Calculated properties

O₄SiTi (space group F4̄3m) was studied in DFT-r2SCAN (remark: doubtful), where its hole effective mass (harmonic mean over directions) equals 1.654 m_e.
LiPt6Mg (space group P4/mmm) was studied in PET-OMAD-S (machine-learned potential), where its minimum optical phonon frequency ω_min at the Γ point (imaginary modes negative) equals 79.75 1/cm.
Within SevenNet-l3i5 (machine-learned potential), CoNiRuSi₆ (space group P3m1) is found to have a minimum optical phonon frequency ω_min at the Γ point (imaginary modes negative) of 79.90 1/cm.
Within MACE-MPA-0+D3(BJ) (machine-learned potential), CdTe₂Zn (space group P3m1) (+1.6% biaxial strain in the (0001) plane, other dimensions held) is found to have a strain energy Es of 5.130 meV per atom and a ⟨σ∥⟩ (tension positive) of 1.543 GPa.